| crystal | system | functional | remark | result |
|---|---|---|---|---|
| 2H-WS2 (P63/mmc) with As on 2.08% of the S sites (7.7×10²⁰ cm⁻³) | bulk layered crystal, periodic array of neutral dopants, at the undoped r2SCAN+rVV10 lattice, no spin-orbit coupling | HSE06 on r2SCAN+rVV10 geometries | not checked against measurements | dopant scattering potential for holes (rms matrix element times cell volume, between states 0.66 Å⁻¹ apart and 0.67 eV from the band edge) 50 eV Å³ |
| GaAs (F-43m) with a substitutional germanium concentration of 1.4×10²¹ cm⁻³ (6.25% of the arsenic sublattice) | non-SOC calculation, ordered array of neutral impurities, host at its undoped r2SCAN lattice constants | r2SCAN meta-GGA | not checked against measurements | dopant scattering potential for holes (rms matrix element times cell volume, between states 0.78 Å⁻¹ apart and 0.29 eV from the band edge) 100 eV Å³ |
| 2H-phase MoS₂ (P63/mmc) with 4.17% V-for-Mo substitution (dopant concentration 7.7×10²⁰ cm⁻³) | bulk layered compound, periodic impurities in the neutral charge state, lattice vectors from r2SCAN+rVV10 before doping, SOC off | LAK on r2SCAN+rVV10 geometries | not checked against measurements | dopant scattering potential for holes (rms matrix element times cell volume, between states 0.66 Å⁻¹ apart and 0.62 eV from the band edge) 81 eV Å³ |
| heavily B-doped Si₃Ge (P-4m2) with 0.694% substitution on the Si sublattice (2.5×10²⁰ cm⁻³) | ordered alloy, periodic array of neutral dopants, site beside 4 Si, at the undoped r2SCAN lattice, site symmetry -42m, no spin-orbit coupling | TASK on r2SCAN geometries | not checked against measurements; another form is close in energy, and other methods may prefer it | dopant scattering potential for holes (rms matrix element times cell volume, between states 0.40 Å⁻¹ apart and 0.08 eV from the band edge) 99 eV Å³ |
| GaAs:Si (F-43m, N_Si = 6.9×10²⁰ cm⁻³, 3.12% of As sites) | non-SOC calculation, ordered array of neutral impurities, host at its undoped r2SCAN lattice constants | TASK on r2SCAN geometries | not checked against measurements | dopant scattering potential for holes (rms matrix element times cell volume, between states 0.55 Å⁻¹ apart and 0.27 eV from the band edge) 65 eV Å³ |
| In-doped Si (Fd-3m, 7.7×10²⁰ cm⁻³, 1.56 at.% substitutional In) | non-SOC calculation, ordered array of neutral impurities, host at its undoped r2SCAN lattice constants | HSE06 on r2SCAN geometries | not checked against measurements | dopant scattering potential for holes (rms matrix element times cell volume, between states 0.58 Å⁻¹ apart and 0.29 eV from the band edge) 130 eV Å³ |
| 3C-SiC (F-43m) containing 1.8×10²¹ cm⁻³ of substitutional Al_Si (3.7% of the Si sublattice) | non-SOC calculation, ordered array of neutral impurities, host at its undoped r2SCAN lattice constants | r2SCAN meta-GGA | not checked against measurements | dopant scattering potential for holes (rms matrix element times cell volume, between states 0.83 Å⁻¹ apart and 0.26 eV from the band edge) 17 eV Å³ |
| SiGe:In (F-43m, N_In = 2.2×10²⁰ cm⁻³, 0.926% of Ge sites) | ordered alloy, periodically repeated neutral dopants, lattice constants fixed at the undoped r2SCAN values, no SOC | TASK on r2SCAN geometries | not checked against measurements | dopant scattering potential for holes (rms matrix element times cell volume, between states 0.38 Å⁻¹ apart and 0.14 eV from the band edge) 170 eV Å³ |
| cubic SiC (3C, F-43m) doped with 7.6×10²⁰ cm⁻³ Al (1.56% of the Si sites) | non-SOC calculation, ordered array of neutral impurities, host at its undoped r2SCAN lattice constants | TASK on r2SCAN geometries | not checked against measurements | dopant scattering potential for holes (rms matrix element times cell volume, between states 0.62 Å⁻¹ apart and 0.14 eV from the band edge) 20 eV Å³ |
| InP:C (F-43m, N_C = 7.3×10²⁰ cm⁻³, 3.7% of P sites) | periodic dopant array, charge state q = 0, cell fixed to the undoped r2SCAN+rVV10 lattice, no SOC | LAK on r2SCAN geometries | not checked against measurements | dopant scattering potential for holes (rms matrix element times cell volume, between states 0.62 Å⁻¹ apart and 0.28 eV from the band edge) 7 eV Å³ |
| InAs:C (F-43m, N_C = 2.8×10²⁰ cm⁻³, 1.56% of As sites) | periodic dopant array, charge state q = 0, cell fixed to the undoped r2SCAN+rVV10 lattice, no SOC | TASK on r2SCAN geometries | not checked against measurements | dopant scattering potential for holes (rms matrix element times cell volume, between states 0.45 Å⁻¹ apart and 0.17 eV from the band edge) 13 eV Å³ |
| InP (F-43m) with Ge on 3.12% of the P sites (6.1×10²⁰ cm⁻³) | periodic array of neutral dopants, at the undoped r2SCAN+rVV10 lattice, no spin-orbit coupling | HSE06 on r2SCAN geometries | not checked against measurements | dopant scattering potential for holes (rms matrix element times cell volume, between states 0.53 Å⁻¹ apart and 0.23 eV from the band edge) 140 eV Å³ |
| tantalum-doped 2H-WS₂ (P63/mmc) at a doping level of 5.7×10²⁰ atoms/cm³ (3.12% W-site substitution) | bulk layered compound, periodic impurities in the neutral charge state, lattice vectors from r2SCAN+rVV10 before doping, SOC off | r2SCAN on r2SCAN+rVV10 geometries | not checked against measurements | dopant scattering potential for holes (rms matrix element times cell volume, between states 0.57 Å⁻¹ apart and 0.52 eV from the band edge) 94 eV Å³ |
| heavily indium-doped Si₃Ge (P-4m2) with 12.5% germanium-site substitution (1.5×10²¹ cm⁻³) | ordered alloy, periodically repeated neutral dopants, lattice constants fixed at the undoped r2SCAN values, no SOC | LAK on r2SCAN geometries | not checked against measurements | dopant scattering potential for holes (rms matrix element times cell volume, between states 0.81 Å⁻¹ apart and 0.34 eV from the band edge) 160 eV Å³ |
| GaAs (F-43m) with Mg on 3.7% of the Ga sites (8.1×10²⁰ cm⁻³) | periodic array of neutral dopants, at the undoped r2SCAN lattice, no spin-orbit coupling | TASK on r2SCAN geometries | not checked against measurements | dopant scattering potential for holes (rms matrix element times cell volume, between states 0.64 Å⁻¹ apart and 0.34 eV from the band edge) 28 eV Å³ |
| SiGe:Ga (F-43m, N_Ga = 3.7×10²⁰ cm⁻³, 1.56% of Si sites) | ordered alloy, periodically repeated neutral dopants, lattice constants fixed at the undoped r2SCAN values, no SOC | LAK on r2SCAN geometries | not checked against measurements | dopant scattering potential for holes (rms matrix element times cell volume, between states 0.49 Å⁻¹ apart and 0.26 eV from the band edge) 57 eV Å³ |
| 2H-MoSe2 (P63/mmc) with Nb on 2% of the Mo sites (3.2×10²⁰ cm⁻³) | bulk layered crystal, periodic array of neutral dopants, at the undoped r2SCAN+rVV10 lattice, no spin-orbit coupling | LAK on r2SCAN+rVV10 geometries | not checked against measurements | dopant scattering potential for holes (rms matrix element times cell volume, between states 0.44 Å⁻¹ apart and 0.25 eV from the band edge) 110 eV Å³ |
| GaAs (F-43m) with Cd on 3.12% of the Ga sites (6.9×10²⁰ cm⁻³) | periodic array of neutral dopants, at the undoped r2SCAN lattice, no spin-orbit coupling | LAK on r2SCAN geometries | not checked against measurements | dopant scattering potential for holes (rms matrix element times cell volume, between states 0.55 Å⁻¹ apart and 0.27 eV from the band edge) 84 eV Å³ |
| SiGe (F-43m) with a substitutional boron concentration of 1.5×10²¹ cm⁻³ (6.25% of the germanium sublattice) | ordered alloy, periodically repeated neutral dopants, lattice constants fixed at the undoped r2SCAN values, no SOC | r2SCAN meta-GGA | not checked against measurements | dopant scattering potential for holes (rms matrix element times cell volume, between states 0.80 Å⁻¹ apart and 0.36 eV from the band edge) 27 eV Å³ |
| SiGe:Al (F-43m, N_Al = 2.2×10²⁰ cm⁻³, 0.926% of Ge sites) | ordered alloy, periodically repeated neutral dopants, lattice constants fixed at the undoped r2SCAN values, no SOC | TASK on r2SCAN geometries | not checked against measurements | dopant scattering potential for holes (rms matrix element times cell volume, between states 0.38 Å⁻¹ apart and 0.14 eV from the band edge) 95 eV Å³ |
| InAs (F-43m) with a substitutional beryllium concentration of 1.1×10²¹ cm⁻³ (6.25% of the indium sublattice) | periodic dopant array, charge state q = 0, cell fixed to the undoped r2SCAN+rVV10 lattice, no SOC | TASK on r2SCAN geometries | not checked against measurements | dopant scattering potential for holes (rms matrix element times cell volume, between states 0.73 Å⁻¹ apart and 0.26 eV from the band edge) 6 eV Å³ |
| 2H-MoS₂ (P63/mmc) doped on the Mo site to Nb/(Nb + Mo) = 12.5% (2.3×10²¹ cm⁻³) | bulk layered compound, periodic impurities in the neutral charge state, lattice vectors from r2SCAN+rVV10 before doping, SOC off | TASK on r2SCAN+rVV10 geometries | not checked against measurements | dopant scattering potential for holes (rms matrix element times cell volume, between states 1.14 Å⁻¹ apart and 0.90 eV from the band edge) 69 eV Å³ |
| 2H-MoSe2 (P63/mmc) with Ta on 2% of the Mo sites (3.2×10²⁰ cm⁻³) | bulk layered crystal, periodic array of neutral dopants, at the undoped r2SCAN+rVV10 lattice, no spin-orbit coupling | LAK on r2SCAN+rVV10 geometries | not checked against measurements | dopant scattering potential for holes (rms matrix element times cell volume, between states 0.44 Å⁻¹ apart and 0.25 eV from the band edge) 120 eV Å³ |
| arsenic-doped 2H-WS₂ (P63/mmc) at a doping level of 5.7×10²⁰ atoms/cm³ (1.56% S-site substitution) | bulk layered compound, periodic impurities in the neutral charge state, lattice vectors from r2SCAN+rVV10 before doping, SOC off | TASK on r2SCAN+rVV10 geometries | not checked against measurements | dopant scattering potential for holes (rms matrix element times cell volume, between states 0.57 Å⁻¹ apart and 0.52 eV from the band edge) 62 eV Å³ |
| SiGe:Al (F-43m, N_Al = 7.3×10²⁰ cm⁻³, 3.12% of Ge sites) | ordered alloy, periodically repeated neutral dopants, lattice constants fixed at the undoped r2SCAN values, no SOC | TASK on r2SCAN geometries | not checked against measurements | dopant scattering potential for holes (rms matrix element times cell volume, between states 0.57 Å⁻¹ apart and 0.34 eV from the band edge) 68 eV Å³ |
| arsenic-doped 2H-MoS₂ (P63/mmc) at a doping level of 7.7×10²⁰ atoms/cm³ (2.08% S-site substitution) | bulk layered compound, periodic impurities in the neutral charge state, lattice vectors from r2SCAN+rVV10 before doping, SOC off | r2SCAN on r2SCAN+rVV10 geometries | not checked against measurements | dopant scattering potential for holes (rms matrix element times cell volume, between states 0.66 Å⁻¹ apart and 0.62 eV from the band edge) 47 eV Å³ |
| GaAs:Zn (F-43m, N_Zn = 8.1×10²⁰ cm⁻³, 3.7% of Ga sites) | non-SOC calculation, ordered array of neutral impurities, host at its undoped r2SCAN lattice constants | TASK on r2SCAN geometries | not checked against measurements | dopant scattering potential for holes (rms matrix element times cell volume, between states 0.64 Å⁻¹ apart and 0.34 eV from the band edge) 34 eV Å³ |
| Ge (Fd-3m) with Al on 1.56% of the Ge sites (6.8×10²⁰ cm⁻³) | periodic array of neutral dopants, at the undoped r2SCAN lattice, no spin-orbit coupling, conduction band edge taken at L | TASK on r2SCAN geometries | not checked against measurements | dopant scattering potential for holes (rms matrix element times cell volume, between states 0.55 Å⁻¹ apart and 0.38 eV from the band edge) 49 eV Å³ |